DFT results

Q: What does PBEsol+DMFT give for ZrTiSi2 (Pmn21)?
A: The calculated energy gap is 0.0 eV.

Task: estimate the MS-PBEl result for NbZn2 (P6/mmm).
Answer: formation energy -0.1 eV atom⁻¹

Task: estimate the HSE12 result for MnP-type VS.
Answer: near-Fermi-level density of states (DOS, window half-width ≈ 0.4 eV) 0.375 states/eV per atom

Task: estimate the DFT (PBEsol) result for ZnGa4As4S (R3m).
Answer: conduction-band effective mass 0.04 mₑ

Q: What does SevenNet-0+D3(BJ) (machine-learned potential) give for KAlSnO4 (I-4)?
A: The formation energy is -2.2 eV atom⁻¹.

Task: estimate the r2SCAN meta-GGA result for V5Au (Cmmm).
Answer: ρ 9.041 g/cm3, mean nearest-neighbour distance 2.496 Å, lattice parameter a 4.414 Å, b-axis length 12.26 Å, unit cell dimension c 3.066 Å and average distance from the V site to its first coordination shell 2.762 Å

Q: What does HSE06+D3 give for CH4 (I-43m) (at 2 GPa) (remark: doubtful: two programs disagree under rVV10)?
A: The lattice parameter a is 4.186 Å and the volumetric change is -21.96 %.

Q: What does r²SCAN+SOC give for CsVTe3 (C222_1)?
A: The near-Fermi-level density of states (DOS, window half-width ≈ 0.2 eV) is 0.272 states/eV per atom.